Σ3 (112) twin boundary in B20 CoSi | r2SCAN (remark: not checked against measurements) | grain-boundary energy γGB: 1.193 J/m2 | excess volume divided by interface area, δV: 0.19 Å